Simulation summary

| crystal | symmetry | case | method | remark | result |
|---|---|---|---|---|---|
| gas-phase dissociative ionization e⁻ + CH2=CMeCOOMe → CH3C(CH2)CO + OCH3⁺ (rearranged) + 2 e⁻ | - | parent molecule: methyl methacrylate | ωB97M-V//ωB97X-D3(BJ) | - | 0 K thermochemical limit for the reaction 11.33 eV |
| decomposition of surface-bound HCOOH to surface-bound COOH and H on Mo(110) with 7.1 coadsorbed F atoms per nm² | - | 1.12 nm² of surface per periodic cell | rev-vdW-DF2 | not checked against measurements; the layer rearranges into a higher form than its reference, and a lower one may exist | energy change of the surface reaction, each species adsorbed on its own -0.19 eV |
| α-quartz silica | - | carbon–vacancy defect pair (C_Si–V_Si), charge 0, atom: Si with 4 O at 1.59 to 1.70 Å, 1.6 Å from the defect | r2SCAN | - | net Bader charge on Si in the ground state 3.22 e; Si Bader charge variation ΔQ with respect to the perfect lattice -0.01 e |
| wet-etch reaction in which OH⁻(aq) breaks the Si-Si bond of silicon native oxide modeled as a SiH(OSiH3)(SiH3)-SiH3 cluster | - | 3 additional explicit H₂O, etchant at 1 mol L⁻¹, associative reaction path | PBE0-D3(BJ)/SMD//B3LYP-D4 | this method missed its lab check; rough, as its top isn't a saddle | Gibbs free energy barrier at 25 °C (largest rise from the reactants or any preceding minimum) 37.0 kJ mol⁻¹; log10(k_Eyring/s⁻¹) per bond at 25 °C with 1 mol/L etchant 6.3 |
| wurtzite GaN | P63mc | Ru on Ga's site, charge +1, no free-carrier scattering, 1e20 defects/cm³ | PBEsol (partly with r2SCAN force constants) + T-matrix and Boltzmann transport | the same calculation in r2SCAN missed its lab check on dopants that give free carriers; the defect's scattering is probably a little low; from a small supercell, whose images affect the defect strongly | 300 K lattice thermal conductivity k⊥c 136 W m-1 K-1; lattice thermal conductivity along the c axis at 300 K 125 W m-1 K-1 |
| short-circuited metal-ferroelectric-metal capacitor of P4mm PbTiO3(001) with SrO-terminated SrRuO3(001) as the metal | - | 17 cation planes thick, ending in TiO2, cubic perovskite SrRuO3 strained to fit the film, abrupt single-domain model, with Hf in place of all the outermost cations at its top interface, polarized toward the top interface, planes counted from the interface that the polarization points away from | r2SCAN+rVV10 | not checked against measurements | Fermi-level density of states of cation layer 1 0.011 per eV per cation; Fermi-level density of states of cation layer 2 0.0023 per eV per cation; Fermi-level density of states of cation layer 3 0.00026 per eV per cation; Fermi-level density of states of cation layer 4 8.8e-05 per eV per cation; Fermi-level density of states of cation layer 5 1.2e-05 per eV per cation; Fermi-level density of states of cation layer 6 2.7e-06 per eV per cation |
| hcp Ru(0001) / L12 Ni3Si(111) junction | - | bottom-up sequence, lattice matching 13:4 (surface cells), largest strain 0.2%, in-plane rotation of close-packed rows 14° per successive crystal | RPBE | the same calculation in r2SCAN missed its lab check; an idealized interface | work of adhesion between lower Ru and upper Ni3Si 3.23 J m-2 |
| TiGe2 (titanium digermanide) | Fddd | slip by [010] on (001), glide-plane interlayer distance 2.19 Å, b the shortest and c the longest cell axis | PBEsol on r2SCAN geometries | not checked against measurements | γus (normal relaxation only) 1590 mJ/m² |
| rutile tin dioxide | P42/mnm | aluminum–niobium defect pair (Al_Sn–Nb_Sn), in the q = 0 charge state | r2SCAN | - | Bader charge on a single Sn atom at 4.5 Å from the defect centre 2.56 e; Bader charge on a single Sn atom at 4.6 Å from the defect centre 2.56 e; Bader charge on a single Sn atom at 4.9 Å from the defect centre 2.57 e |
| MgCu2-type YNi2 | - | after r2SCAN structural relaxation | r2SCAN + Boltzmann transport with a constant mean free path | not checked against measurements | orbital contribution to the transverse MR ratio (3-axis avg., B·λ = 100 T·nm) 3.4 %; orbital contribution to the transverse MR ratio (3-axis avg., B·λ = 1000 T·nm) 64 %; longitudinal orbital magnetoresistance Δρ/ρ at Bℓ = 100 T nm, averaged over three axes 0.90 %; longitudinal orbital magnetoresistance Δρ/ρ at Bℓ = 1000 T nm, averaged over three axes 12 % |
| T-phase (P42/nmc) HfO2 (110) film with 6 layers of metal ions and vacuum on both sides | - | orientation given for a 3.6 × 3.6 × 5.2 Å bulk cell, each surface carrying 4 adsorbed H2O per 26 Å² | r2SCAN+rVV10 | not checked against measurements; some molecules are loosely bound and turn easily; sensitive to the arrangement of H; the k-mesh can miss a band edge | bulk-referenced electron affinity (average of the two surfaces) 1.44 eV |
| reaction hfac* + O* → CF3C(O)CC(CF3)O* + OH* on Ir(211) | - | hfac: hexafluoroacetylacetonate | rev-vdW-DF2 | not checked against measurements | energy change of the surface reaction, each species adsorbed on its own 0.02 eV |
| ZrO2:Ti (Pca2₁, Ti on 6.25% of cation sites) | - | (001)-oriented film at +1% epitaxial strain, biaxial, one Zr30Ti2O64 special quasirandom structure, uniform switching through the t-phase | PBEsol | not checked against measurements; the tetragonal structure is distorted | ΔE(reversed − initial), same dopant site occupancy 2.9 meV per formula unit; switched charge density along c divided by two (Ps) 48.5 μC cm⁻² |
| a-Ga2O3 + 1 H2O (incorporated molecularly or as 2 OH) | - | at a site beside a void where it rests at charge 0 as two hydroxyls, with O bonded to Ga at 1.93 Å, Ga at 2.07 Å, Ga at 2.23 Å, and O bonded to Ga at 1.98 Å, Ga at 2.05 Å, Fermi level at the conduction band minimum, against water vapour | r2SCAN | a learned potential made the glass; not checked against measurements, and a related check on crystals missed; without dispersion; one site in one model | defect formation energy, q = 0 -1.09 eV |
| reaction Rh(EtCp)(CO)2(g) + 2 N2O(g) → Rh(s) + cyclo[C(CHCH3)CHCHCHCH](g) + 2 CO2(g) + 1/2 H2(g) + 2 N2(g) | - | - | CCSD(T) with measured sublimation enthalpies | - | reaction enthalpy at 298 K -5.71 eV |
| Al4Ca | I4/mmm | Al vacancy | r2SCAN | not checked against measurements | activation volume of migration along the c axis -7.9 Å³; Vineyard prefactor of the jump rate, c-axis hop 46 THz; magnitude of the imaginary frequency at the saddle point along c 4.2 THz |
| the reaction CH3N* → CH3* + N* on Al/Sc-terminated Al3Sc(111) | - | - | rev-vdW-DF2 | - | C-N bond length in the transition state (breaking bond) 2.34 Å; magnitude of the imaginary vibrational wavenumber at the saddle point, slab kept rigid 368 1/cm; net charge on the adsorbate at the saddle point (Bader partitioning) -2.08 e; ZPE correction to the forward barrier -0.13 eV |
| 4-atom Au cluster on θ-TaN(0001) with a full layer of NH in the sites of the next N | - | putative global minimum, unreacted with the surface | r2SCAN+rVV10 | this method missed its lab check; a larger cell may hold a lower, longer shape; the program warned about an electronic state; the slab's magnetism may be an artefact; an idealized termination | island binding energy per atom with respect to well-separated adatoms (> 0 if bound) 0.96 eV; energy to remove one atom from the cluster as an isolated adatom 1.25 eV; E_form per atom (vs. bulk metal) 1.54 eV; Eb/n relative to isolated gas-phase atoms (positive = bound) 2.27 eV; E_frag (2 + 2 atoms, fragments adsorbed) 1.29 eV |
| clean Pt(111) | - | inhibitor layer of trimethoxy(propyl)silane (bound by Si(nPr)(OMe)3 → SiC6H15O3* + ½ H2), cell footprint 1.67 nm² | optB88-vdW//r2SCAN+rVV10 | r2SCAN+rVV10 missed its lab check on layers' densities and losses | reaction energy per molecule for raising the grafting density from 0 to 0.6 nm⁻² -0.96 eV; reaction energy per molecule for raising the grafting density from 0.6 to 1.2 nm⁻² -0.89 eV; reaction energy per molecule for raising the grafting density from 1.2 to 1.8 nm⁻² -0.93 eV; reaction energy per molecule for raising the grafting density from 1.8 to 2.4 nm⁻² 0.32 eV |
| H_i in amorphous InGaZnO4 with a low mass density of 5.24 g/cm³ | - | - | HSE06 (relaxed in HSE06) | a learned potential made the glass; not checked against measurements; leaves out levels buried in the valence band; some of its traps are shallow in r2SCAN, and may ionise in a larger cell | standard deviation over sites of the filled Kohn-Sham defect level (charge -1, as a hydroxyl beside two trapped electrons) 0.39 eV |
| gas-phase oxidative addition of CH3OH to MoCl4 to form MoH(CH3O)Cl4 | - | - | ωB97X-D3(BJ) | - | net atomic charge of Mo in the product from Hirshfeld population analysis 0.72 e |
| cubic diamond (carbon) | - | substitutional copper dopant (Cu_C), defect conc. 1E20/cm³, zero charge, 3 unpaired e⁻ | PBEsol (partly with r2SCAN force constants) + T-matrix and Boltzmann transport | the same calculation in r2SCAN missed its lab check; leaves out scattering by the defect's spin or reorientation; from a small supercell, whose images affect the defect strongly | mean phonon-defect scattering rate τ⁻¹ at 4 THz from the mass perturbation VM alone 1.1 ns⁻¹; mean phonon-defect scattering rate τ⁻¹ at 6 THz from the mass perturbation VM alone 9.0 ns⁻¹; mean phonon-defect scattering rate τ⁻¹ at 8 THz from the mass perturbation VM alone 71 ns⁻¹; mean phonon-defect scattering rate τ⁻¹ at 12 THz from the mass perturbation VM alone 270 ns⁻¹; mean phonon-defect scattering rate τ⁻¹ at 16 THz from the mass perturbation VM alone 77 ns⁻¹; mean phonon-defect scattering rate τ⁻¹ at 24 THz from the mass perturbation VM alone 77 ns⁻¹ |
| gas-phase reaction Rh(EtCp)(CO)2 → Rh(EtCp)(CO) + CO | - | - | PBE0-D3(BJ) | not checked against measurements; a ground state's spin is unsure | reaction enthalpy at 298 K 236.1 kJ mol⁻¹; molar reaction entropy at 298 K, 1 bar 157 J/(mol K) |
| bare Si(100), with buckled dimers (p(2×2)) | - | C atom (in C5H7O; bonded to 3 H and C; one of 2 alike) of reacted acetylacetone (enol) (split into C5H7O (on Si) and OH (on Si)), coverage 0.85 per nm² | HSE06 ΔSCF on r2SCAN+rVV10 geometries | other products may be lower; less sure, as electrons probably drifted into a level that the hole pulls down | C 1s binding energy (referenced to the vacuum level of the adsorbate-free surface, calibrated to one measured line) 290.30 eV |